First-principles data

PBEsol on HSE06 geometries run on m-HfO2, Sc_Hf–Si_Hf, charge 0, spin 1/2, about C1 symmetry, nucleus: Si with 5 O at 1.67 to 1.84 Å, part of the defect, 1.73 Å from the atom with the most spin (remark: a lower, rearranged state exists) finished: net unpaired spin inside the atomic Voronoi polyhedron = -0.002 electrons
DD-PBE0 on HSE06 geometries run on 4H-SiC, Al_Si–Cl_C, 4H polytype, charge +1, spin 1/2, on the hexagonal site of C and the hexagonal site of Si, about Cs symmetry, nucleus: Si with 3 C at 1.83 Å, 1 Cl at 2.48 Å and 3 Si at 2.62 to 2.64 Å, with the most spin finished: net unpaired spin inside the atomic Voronoi polyhedron = 0.291 electrons